Calculated properties

Na$_2$ZrMoO$_6$ (No. 146) | PBEsol | D$_{calc}$ 4.512 g/cm3 | average nearest-neighbour interatomic distance 2.018 Å | lattice parameter along the a axis 5.525 Å | c-axis lattice parameter 13.74 Å | ⟨d⟩ from the Zr site to its 3 NNs 2.007 Å
1T-MoS$_2$ (No. 164) | PBE+D3(BJ) | D$_{calc}$ 5.263 g/cm3 | average nearest-neighbour interatomic distance 2.415 Å | lattice parameter along the a axis 3.173 Å | c-axis lattice parameter 5.791 Å | shortest Mo–X distance (X any atom) 2.415 Å [lab value: a = 3.19, c = 5.945 Å (1T, single crystal, single-crystal X-ray diffraction); MoS2 (molybdenite, P63/mmc): density 5.06 g/cm³]
B3 BeSe | PBEsol | D$_{calc}$ 4.315 g/cm3 | average nearest-neighbour interatomic distance 2.224 Å | lattice parameter along the a axis 5.135 Å | ⟨d⟩ from the Se site to its 4 NNs 2.224 Å [lab value: density 4.315 g/cm³ (sphalerite), a = 5.13 Å (sphalerite)]
Pb$_2$SnS$_4$ (No. 40) | PBE | D$_{calc}$ 5.680 g/cm3 | average nearest-neighbour interatomic distance 2.568 Å | lattice parameter along the a axis 9.931 Å | b 10.46 Å | c-axis lattice parameter 7.447 Å | mean first-shell distance at the Pb site 3.010 Å